Calculated properties

BaMg5Ga2 (Immm), neutral Mg vacancy (9-fold site), 32-atom cell, from the pure elements by GGA-PBEsol (remark: doubtful) -> defect formation energy 1.34 eV
In2SSe2 (No. 12), ultrathin sheet, 1L by r2SCAN+D3(BJ) -> hole mass (harmonic mean over directions) 0.368 m_e
(110) intermetallic Mg2NiAg surface (No. 225), 11.1 Å thick layer by HSE -> work function 4.00 eV
CaNi3PdGa6 (Amm2) by GGA-PBEsol -> density of states within about 0.4 eV of the Fermi level 0.392 states/eV per atom, highest zone-centre vibration of the computed cell 239.7 cm⁻¹, energy of mixing from CaPd4Ga6 and CaNi4Ga6 in the P-6m2 structure -1.739 meV/atom
calcium iron nitride Ca3FeN3 (No. 63) by HISS -> net moment 0.43 μB/atom
TaNb2Se6H3 (Cm) by rVV10 -> hole mass (harmonic mean over directions) 1.627 m_e, shear modulus (Hill average) 30.64 GPa, Young's modulus (Hill average) 77.02 GPa, highest zone-centre vibration of the computed cell 1216 cm⁻¹, energy of mixing from TaSe2H and NbSe2H in the R3m structure -0.712 meV/atom, Poisson's ratio (Hill average) 0.257
CuSe2Cl (P21/c), sheet, 1 layer by rVV10 -> mean electron mass 0.96 m_e
MnRu5Al4 (P4/mmm) by r²SCAN -> density of states within about 0.4 eV of the Fermi level 0.635 states/eV per atom, spin polarisation near the Fermi level 22.60 %, largest spin moment on one atom 3.206 μB
Ta2Nb2MoP5 (P-6m2) by r2SCAN+SOC -> density of states within about 0.4 eV of the Fermi level 0.287 states/eV per atom
nickel orthosilicate spinel, substitutional Cu impurity at the Ni site, 1 in every 8 substituted by r²SCAN -> net spin moment of the cell 15 μB, largest spin moment on one atom 1.685 μB
intermetallic Mg2Y3Au3In (No. 38) by PET-OMat-S (machine-learned potential) -> shear modulus (Hill average) 27.52 GPa, Young's modulus (Hill average) 73.09 GPa, Poisson's ratio (Hill average) 0.328, longitudinal speed of sound in a polycrystal 3.628 km/s, transverse speed of sound in a polycrystal 1.837 km/s, elastic Debye temperature 215.3 K
tungsten molybdenum rhenium sulfide W2MoReS8 (No. 44), neutral Mo-on-W antisite defect, vs. pure elements, 24 atoms/cell by rev-vdW-DF2 (remark: doubtful: it includes the strain energy of another functional's geometry) -> defect formation energy -0.15 eV
Ta2WCN2 (No. 156), neutral Ta-on-W antisite defect, simulation box of 24 atoms by GGA-PBEsol -> density of states within about 0.4 eV of the Fermi level 0.209 states/eV per atom
intermetallic TiPd14Sn (No. 123), neutral Pd vacancy (site 4 of 5), vs. pure elements, 32 atoms/cell by r2SCAN+D3(BJ)-ATM -> defect formation energy 1.11 eV
intermetallic Mg3PdGa (No. 59) by rev-vdW-DF2 -> density of states within about 0.4 eV of the Fermi level 0.343 states/eV per atom
YSc2N3 (P4/nmm), (100) surface, 9.8 Å film by LDA -> electron affinity 2.68 eV